Computed values

Q: What does r2SCAN meta-GGA give for Hf2IrPd(001) [C2/m] (film 6.6 angstroms in thickness)?
A: The work function φ is 4.40 eV.

Task: estimate the GW (G0W0 from r2SCAN) result for ordered Sn0.3Ge0.1Si0.6 [Cm].
Answer: calculated widest gap in the density of states around EF 0.606 eV and calculated energy separation between the highest filled and lowest empty states 0.606 eV